Computed values

scandium indium sulfide Sc₇InS₅ (space group Cmcm) / DFT-r2SCAN / mean Bader basin volume (Sc) 12.4 Å³ / mean Bader basin volume (In) 39.0 Å³ / mean Bader basin volume (S) 24.8 Å³
intermetallic SrAg₁₁Zn (space group C2/m) / DFT-r2SCAN / mean Bader basin volume (Sr) 19.2 Å³ / mean Bader basin volume (Ag) 19.4 Å³ / mean Bader basin volume (Zn) 14.4 Å³
BaVAs2O8 (space group P21/c) / r2SCAN+U / mean Bader basin volume (Ba) 25.1 Å³ / mean Bader basin volume (V) 7.9 Å³ / mean Bader basin volume (As) 7.6 Å³ / mean Bader basin volume (O) 15.3 Å³
Y6Ag5Bi (space group Immm) / DFT-r2SCAN / mean Bader basin volume (Y) 17.5 Å³ / mean Bader basin volume (Ag) 30.8 Å³ / mean Bader basin volume (Bi) 38.3 Å³
La₈GeAs₅ (space group I-4) / r2SCAN+rVV10 / mean Bader basin volume (La) 24.2 Å³ / mean Bader basin volume (Ge) 33.5 Å³ / mean Bader basin volume (As) 32.6 Å³
intermetallic TiMo₈ (space group I4/mmm) / DFT-r2SCAN / mean Bader basin volume (Ti) 10.1 Å³ / mean Bader basin volume (Mo) 16.3 Å³
LuRuGe (space group Pnma) / DFT-r2SCAN / mean Bader basin volume (Lu) 14.4 Å³ / mean Bader basin volume (Ru) 20.8 Å³ / mean Bader basin volume (Ge) 18.1 Å³
cesium nickel plutonium selenide CsNiPu₂Se₄ (space group Cmcm) / r2SCAN+rVV10 / mean Bader basin volume (Cs) 34.5 Å³ / mean Bader basin volume (Ni) 14.5 Å³ / mean Bader basin volume (Pu) 21.9 Å³ / mean Bader basin volume (Se) 32.4 Å³
samarium chromate(V) (SmCrO₄) (space group I4₁22) / r2SCAN+U / mean Bader basin volume (Sm) 14.7 Å³ / mean Bader basin volume (Cr) 7.7 Å³ / mean Bader basin volume (O) 15.2 Å³
intermetallic Hf₃NbZn₂ (space group P4/mmm) / DFT-r2SCAN / mean Bader basin volume (Hf) 17.2 Å³ / mean Bader basin volume (Nb) 21.3 Å³ / mean Bader basin volume (Zn) 19.4 Å³
SrLaAgSe3 (space group Cmcm) / r2SCAN+rVV10 / mean Bader basin volume (Ag) 20.9 Å³ / mean Bader basin volume (Sr) 20.1 Å³ / mean Bader basin volume (La) 21.4 Å³ / mean Bader basin volume (Se) 33.6 Å³
Y₆TeSe₃S₂ (space group C2/m) / DFT-r2SCAN / mean Bader basin volume (Y) 16.2 Å³ / mean Bader basin volume (Te) 37.1 Å³ / mean Bader basin volume (Se) 32.3 Å³ / mean Bader basin volume (S) 28.0 Å³
Y₃Mg₂Ir₂PtZn (space group Amm2) / DFT-r2SCAN / mean Bader basin volume (Y) 15.5 Å³ / mean Bader basin volume (Mg) 6.7 Å³ / mean Bader basin volume (Ir) 34.6 Å³ / mean Bader basin volume (Pt) 35.5 Å³ / mean Bader basin volume (Zn) 16.5 Å³
pyrite-type magnesium difluoride / DFT-r2SCAN / mean Bader basin volume (Mg) 4.6 Å³ / mean Bader basin volume (F) 12.7 Å³
Pt₉Si₂Sb (space group P4/mmm) / DFT-r2SCAN / mean Bader basin volume (Pt) 16.4 Å³ / mean Bader basin volume (Si) 10.7 Å³ / mean Bader basin volume (Sb) 15.2 Å³
platinum gallium silicide Pt₅GaSi (space group P4/mmm) / DFT-r2SCAN / mean Bader basin volume (Pt) 17.7 Å³ / mean Bader basin volume (Ga) 10.5 Å³ / mean Bader basin volume (Si) 7.3 Å³